Simulation summary

At the r2SCAN meta-GGA level, NbHfGe(103) in Pnma, no. 62 shows a work function of 4.1 eV. At the r2SCAN+rVV10 level, Pb2GeTe2Se2 in P2_1/m, no. 11 shows a density of 7.17 g/cm³, an energy above competing phases of 35 meV/atom and a cohesive energy of 3.33 eV/atom. According to r2SCAN meta-GGA, Al8Fe4Np in I4/mmm, no. 139 (remark: the magnetic order is undecided) has a magnetic moment of 0.3 μB per atom. According to r2SCAN+U+rVV10, inverse spinel nickel aluminum oxide in Imma, no. 74 has a shear modulus of 119 GPa and a Young's modulus of 305 GPa. At the r2SCAN meta-GGA level, FeNbP in Pnma, no. 62 shows a shear modulus of 150 GPa and a Young's modulus of 379 GPa. According to r2SCAN meta-GGA, Al3YC3 in P6_3/mmc, no. 194 has a calculated least direct gap of 1.23 eV and a calculated band gap with spin-orbit coupling of 0.22 eV. According to HSE06+D3, Li2PbGeS4 in I-42m has a magnetic moment of 0.0 μB per atom. At the HSE06 hybrid DFT level, mercury(II) tungstate in C2/c, no. 15 shows a calculated band gap of 3.6 eV.